HfTiV3Mo2 (space group C2/m)
functional: PBEsol+SOC
remark: doubtful: it includes the strain energy of another functional's geometry
energy of mixing ΔE_mix (reference states: Ti2V3Mo2 and Hf2V3Mo2, both in space group R-3m): 3.833 meV/atom

(11-20)-oriented CaHg2 surface (space group P6/mmm), 7.3 Å film
functional: PET-OMat-S (machine-learned potential)
γ_surf: 0.53 J m⁻²

Cd3Zn3S4Se2 (space group Cm)
functional: DFT-PBEsol
bulk modulus B_0: 64 GPa

GaAl3N4 (space group P-1), neutral V_N (site 2 of 5), 32-atom cell, from the pure elements
functional: DFT-r2SCAN
formation energy: 6.20 eV

In3Ga3P2SbAs3 (space group P1)
functional: evGW0@r2SCAN
calculated band gap: 0.77 eV

Zr2Co3Si4 (space group Cmce), (110) surface, 4.8 Å film
functional: HSE12
remark: doubtful: it includes the strain energy of another functional's geometry
γ_surf: 2.46 J m⁻²

(100)-oriented TiCoGe2 surface (space group P4/nmm), 5.5 Å film
functional: DFT-r2SCAN
γ_surf: 1.92 J m⁻²

cadmium sulfide (CdS) (space group P4_2/mnm), (001)-oriented surface, 10.4 Å film
functional: DFT-PBEsol
γ_surf: 0.47 J m⁻²

GeSi11C2 (space group R3m), N_C (site 1 of 2), 1 in 6
functional: BEEF-vdW
density of states N(E) averaged over approximately E_F ± 0.4 eV: 0.118 states/eV per atom

beta-Mn3Al9Si, Ag_Mn, 1 in 6
functional: MS0
ΔE_sub: 1.64 eV

SbTe (space group P-3m1)
functional: r2SCAN+D3(BJ)
unit cell dimension a: 4.294 angstrom
lattice parameter c: 24.26 angstrom
experiment: a = 4.26, c = 23.9 Å (BiSe type)

K3TaSeTe3 (space group R3m), neutral Ta vacancy, 32-atom cell
functional: DFT-PBEsol
remark: doubtful
calculated largest spacing between adjacent energy levels near the Fermi level: 0.638 eV

(11-20)-oriented CsClF6 surface (space group R-3), 15.8 Å film
functional: HSEsol
calculated band gap: 4.43 eV

YIn2SnSe4 (space group P2/m), Bi_Sn, 1 in 4
functional: DFT-r2SCAN
unit cell dimension a: 7.435 angstrom
unit-cell parameter b: 4.165 angstrom
lattice parameter c: 7.601 angstrom
average distance from the impurity site to the 6 nearest atoms: 3.004 angstrom
atomic volume change ΔΩ/Ω_0: 1.846 %

(110)-oriented Fe3CoNi surface (space group P4mm), 3.5 Å film
functional: vdW-DF-C09
total magnetic moment per atom: 2.20 μ_B/atom

Nb5Ge2Sb (space group I4/mcm)
functional: DFT-r2SCAN
unit cell dimension a: 6.813 angstrom
lattice parameter c: 12.14 angstrom